Compound	Space group	Theory	Result
Sc₂InAl₂	Cmmm, #65	r²SCAN	ω_p 3.61 eV; Fermi velocity v_F (rms) 4.10 ×10⁵ m/s; bulk resistivity × electron mean free path 18.6 ×10⁻¹⁶ Ω m²; ω_p,min 3.12 eV; largest principal plasma frequency 4.25 eV; product of resistivity and electron mean free path along the most favourable axis 17.8 ×10⁻¹⁶ Ω m²
La₂RhAu₃Ga₄	P-4m2, #115	r²SCAN	ω_p 4.08 eV; Fermi velocity v_F (rms) 4.96 ×10⁵ m/s; bulk resistivity × electron mean free path 15.2 ×10⁻¹⁶ Ω m²; ω_p,min 1.88 eV; largest principal plasma frequency 4.82 eV; product of resistivity and electron mean free path along the most favourable axis 10.9 ×10⁻¹⁶ Ω m²
Sc6As3P2S	C2/m	r²SCAN	ω_p 3.41 eV; Fermi velocity v_F (rms) 7.07 ×10⁵ m/s; bulk resistivity × electron mean free path 30.7 ×10⁻¹⁶ Ω m²; ω_p,min 3.03 eV; largest principal plasma frequency 3.65 eV; product of resistivity and electron mean free path along the most favourable axis 27.2 ×10⁻¹⁶ Ω m²
Hf₂CS	R3m, #160	r²SCAN	ω_p 1.67 eV; Fermi velocity v_F (rms) 4.27 ×10⁵ m/s; bulk resistivity × electron mean free path 80.5 ×10⁻¹⁶ Ω m²; ω_p,min 1.31 eV; largest principal plasma frequency 1.82 eV; product of resistivity and electron mean free path along the most favourable axis 69.3 ×10⁻¹⁶ Ω m²
ZrNi₄Au	F-43m, #216	r²SCAN	ω_p 3.32 eV; Fermi velocity v_F (rms) 3.52 ×10⁵ m/s; bulk resistivity × electron mean free path 16.6 ×10⁻¹⁶ Ω m²; current spin polarization -37 %
NbSn2	P6222	r²SCAN	ω_p 2.71 eV; Fermi velocity v_F (rms) 2.80 ×10⁵ m/s; bulk resistivity × electron mean free path 21.3 ×10⁻¹⁶ Ω m²; ω_p,min 2.50 eV; largest principal plasma frequency 3.10 eV; product of resistivity and electron mean free path along the most favourable axis 19.3 ×10⁻¹⁶ Ω m²
HgSb2	Cmcm	r²SCAN+rVV10	ω_p 6.19 eV; Fermi velocity v_F (rms) 10.7 ×10⁵ m/s; bulk resistivity × electron mean free path 15.2 ×10⁻¹⁶ Ω m²; ω_p,min 3.45 eV; largest principal plasma frequency 9.50 eV; product of resistivity and electron mean free path along the most favourable axis 7.23 ×10⁻¹⁶ Ω m²
Pd₅GaP	P4/mmm, #123	r²SCAN	ω_p 3.14 eV; Fermi velocity v_F (rms) 7.05 ×10⁵ m/s; bulk resistivity × electron mean free path 37.0 ×10⁻¹⁶ Ω m²; ω_p,min 2.96 eV; largest principal plasma frequency 3.47 eV; product of resistivity and electron mean free path along the most favourable axis 29.0 ×10⁻¹⁶ Ω m²
Zr₂Co₅ZnB₂	P4/mbm, #127	r²SCAN	ω_p 2.38 eV; Fermi velocity v_F (rms) 3.28 ×10⁵ m/s; bulk resistivity × electron mean free path 32.3 ×10⁻¹⁶ Ω m²; ω_p,min 1.09 eV; largest principal plasma frequency 3.82 eV; product of resistivity and electron mean free path along the most favourable axis 13.5 ×10⁻¹⁶ Ω m²
Mg₄Rh	I4/m, #87	r²SCAN	ω_p 4.80 eV; Fermi velocity v_F (rms) 7.23 ×10⁵ m/s; bulk resistivity × electron mean free path 17.0 ×10⁻¹⁶ Ω m²; ω_p,min 4.00 eV; largest principal plasma frequency 5.15 eV; product of resistivity and electron mean free path along the most favourable axis 15.3 ×10⁻¹⁶ Ω m²
Sc₄MoAl₃	I4/mmm, #139	r²SCAN	ω_p 2.69 eV; Fermi velocity v_F (rms) 3.71 ×10⁵ m/s; bulk resistivity × electron mean free path 26.2 ×10⁻¹⁶ Ω m²; ω_p,min 2.68 eV; largest principal plasma frequency 2.70 eV; product of resistivity and electron mean free path along the most favourable axis 25.8 ×10⁻¹⁶ Ω m²
Ta₅As₄	I4/m, #87	r²SCAN	ω_p 2.64 eV; Fermi velocity v_F (rms) 4.08 ×10⁵ m/s; bulk resistivity × electron mean free path 30.4 ×10⁻¹⁶ Ω m²; ω_p,min 2.23 eV; largest principal plasma frequency 3.32 eV; product of resistivity and electron mean free path along the most favourable axis 19.6 ×10⁻¹⁶ Ω m²
Mg₃PdIn₃	P6₃/mmc, #194	r²SCAN	ω_p 5.77 eV; Fermi velocity v_F (rms) 9.32 ×10⁵ m/s; bulk resistivity × electron mean free path 14.3 ×10⁻¹⁶ Ω m²; ω_p,min 5.35 eV; largest principal plasma frequency 6.52 eV; product of resistivity and electron mean free path along the most favourable axis 11.8 ×10⁻¹⁶ Ω m²
ScIn₂Al	P4/mmm, #123	r²SCAN	ω_p 5.90 eV; Fermi velocity v_F (rms) 8.07 ×10⁵ m/s; bulk resistivity × electron mean free path 12.6 ×10⁻¹⁶ Ω m²; ω_p,min 5.69 eV; largest principal plasma frequency 6.00 eV; product of resistivity and electron mean free path along the most favourable axis 12.2 ×10⁻¹⁶ Ω m²
AuH₃SI₃	Pc, #7	r²SCAN+rVV10	ω_p 2.75 eV; Fermi velocity v_F (rms) 10.2 ×10⁵ m/s; bulk resistivity × electron mean free path 66.6 ×10⁻¹⁶ Ω m²; ω_p,min 0.49 eV; largest principal plasma frequency 4.71 eV; product of resistivity and electron mean free path along the most favourable axis 22.8 ×10⁻¹⁶ Ω m²
YHf4N6	Cmcm	r²SCAN	ω_p 3.05 eV; Fermi velocity v_F (rms) 6.78 ×10⁵ m/s; bulk resistivity × electron mean free path 38.9 ×10⁻¹⁶ Ω m²; ω_p,min 1.68 eV; largest principal plasma frequency 4.63 eV; product of resistivity and electron mean free path along the most favourable axis 18.0 ×10⁻¹⁶ Ω m²
Ba₂MnGaSe₅	Cmc2₁, #36	r²SCAN+rVV10	ω_p 0.84 eV; Fermi velocity v_F (rms) 1.68 ×10⁵ m/s; bulk resistivity × electron mean free path 127 ×10⁻¹⁶ Ω m²; ω_p,min 0.43 eV; largest principal plasma frequency 0.99 eV; product of resistivity and electron mean free path along the most favourable axis 89.4 ×10⁻¹⁶ Ω m²
Ir₃Ge₄	Pnma, #62	r²SCAN	ω_p 3.15 eV; Fermi velocity v_F (rms) 7.04 ×10⁵ m/s; bulk resistivity × electron mean free path 35.6 ×10⁻¹⁶ Ω m²; ω_p,min 1.82 eV; largest principal plasma frequency 4.41 eV; product of resistivity and electron mean free path along the most favourable axis 18.2 ×10⁻¹⁶ Ω m²
Sc₅Sn₃P	P6₃/mcm, #193	r²SCAN	ω_p 1.44 eV; Fermi velocity v_F (rms) 2.07 ×10⁵ m/s; bulk resistivity × electron mean free path 54.8 ×10⁻¹⁶ Ω m²; ω_p,min 1.36 eV; largest principal plasma frequency 1.59 eV; product of resistivity and electron mean free path along the most favourable axis 39.2 ×10⁻¹⁶ Ω m²
ZrPt4Zn3	Pmma	r²SCAN	ω_p 4.26 eV; Fermi velocity v_F (rms) 6.96 ×10⁵ m/s; bulk resistivity × electron mean free path 19.8 ×10⁻¹⁶ Ω m²; ω_p,min 3.82 eV; largest principal plasma frequency 4.47 eV; product of resistivity and electron mean free path along the most favourable axis 17.7 ×10⁻¹⁶ Ω m²
BiZrGe₂O₈	I-4m2, #119	r²SCAN	ω_p 2.40 eV; Fermi velocity v_F (rms) 3.71 ×10⁵ m/s; bulk resistivity × electron mean free path 33.8 ×10⁻¹⁶ Ω m²; ω_p,min 0.31 eV; largest principal plasma frequency 2.93 eV; product of resistivity and electron mean free path along the most favourable axis 22.7 ×10⁻¹⁶ Ω m²
La₁₂Cu₅Bi	Immm, #71	r²SCAN	ω_p 1.69 eV; Fermi velocity v_F (rms) 2.00 ×10⁵ m/s; bulk resistivity × electron mean free path 36.9 ×10⁻¹⁶ Ω m²; ω_p,min 1.65 eV; largest principal plasma frequency 1.75 eV; product of resistivity and electron mean free path along the most favourable axis 35.8 ×10⁻¹⁶ Ω m²
Fe₁₃Si₂	P-1, #2	r²SCAN	ω_p 4.28 eV; Fermi velocity v_F (rms) 4.20 ×10⁵ m/s; bulk resistivity × electron mean free path 13.4 ×10⁻¹⁶ Ω m²; ω_p,min 4.15 eV; largest principal plasma frequency 4.38 eV; product of resistivity and electron mean free path along the most favourable axis 12.8 ×10⁻¹⁶ Ω m²
ZrIrGa	Pnma	r²SCAN	ω_p 4.04 eV; Fermi velocity v_F (rms) 4.68 ×10⁵ m/s; bulk resistivity × electron mean free path 14.9 ×10⁻¹⁶ Ω m²; ω_p,min 3.21 eV; largest principal plasma frequency 4.49 eV; product of resistivity and electron mean free path along the most favourable axis 11.9 ×10⁻¹⁶ Ω m²
Ti2InGa	P4/mmm	r²SCAN	ω_p 4.54 eV; Fermi velocity v_F (rms) 4.64 ×10⁵ m/s; bulk resistivity × electron mean free path 11.4 ×10⁻¹⁶ Ω m²; ω_p,min 3.90 eV; largest principal plasma frequency 4.83 eV; product of resistivity and electron mean free path along the most favourable axis 10.3 ×10⁻¹⁶ Ω m²
LaRuC₂	Amm2, #38	r²SCAN	ω_p 3.52 eV; Fermi velocity v_F (rms) 4.50 ×10⁵ m/s; bulk resistivity × electron mean free path 18.6 ×10⁻¹⁶ Ω m²; ω_p,min 0.97 eV; largest principal plasma frequency 4.59 eV; product of resistivity and electron mean free path along the most favourable axis 11.1 ×10⁻¹⁶ Ω m²
AuBi3	P21/m	r²SCAN+rVV10	ω_p 5.27 eV; Fermi velocity v_F (rms) 8.47 ×10⁵ m/s; bulk resistivity × electron mean free path 16.1 ×10⁻¹⁶ Ω m²; ω_p,min 4.13 eV; largest principal plasma frequency 6.41 eV; product of resistivity and electron mean free path along the most favourable axis 11.6 ×10⁻¹⁶ Ω m²
RhPdAl	I4mm, #107	r²SCAN	ω_p 6.11 eV; Fermi velocity v_F (rms) 6.52 ×10⁵ m/s; bulk resistivity × electron mean free path 8.78 ×10⁻¹⁶ Ω m²; ω_p,min 5.64 eV; largest principal plasma frequency 6.32 eV; product of resistivity and electron mean free path along the most favourable axis 8.24 ×10⁻¹⁶ Ω m²
La₈CN₃	C2/m, #12	r²SCAN+rVV10	ω_p 2.58 eV; Fermi velocity v_F (rms) 3.83 ×10⁵ m/s; bulk resistivity × electron mean free path 30.4 ×10⁻¹⁶ Ω m²; ω_p,min 1.97 eV; largest principal plasma frequency 2.91 eV; product of resistivity and electron mean free path along the most favourable axis 25.0 ×10⁻¹⁶ Ω m²
MoPd12Al3	P4/mmm	r²SCAN	ω_p 3.18 eV; Fermi velocity v_F (rms) 3.13 ×10⁵ m/s; bulk resistivity × electron mean free path 17.5 ×10⁻¹⁶ Ω m²; ω_p,min 2.06 eV; largest principal plasma frequency 3.61 eV; product of resistivity and electron mean free path along the most favourable axis 14.2 ×10⁻¹⁶ Ω m²
Ti₃Co₂Si₄	C2/m, #12	r²SCAN	ω_p 1.64 eV; Fermi velocity v_F (rms) 1.94 ×10⁵ m/s; bulk resistivity × electron mean free path 38.1 ×10⁻¹⁶ Ω m²; ω_p,min 1.45 eV; largest principal plasma frequency 1.81 eV; product of resistivity and electron mean free path along the most favourable axis 34.1 ×10⁻¹⁶ Ω m²
CaCoPt₂Si₂	Cmmm, #65	r²SCAN	ω_p 5.90 eV; Fermi velocity v_F (rms) 7.96 ×10⁵ m/s; bulk resistivity × electron mean free path 12.5 ×10⁻¹⁶ Ω m²; ω_p,min 3.60 eV; largest principal plasma frequency 8.81 eV; product of resistivity and electron mean free path along the most favourable axis 6.21 ×10⁻¹⁶ Ω m²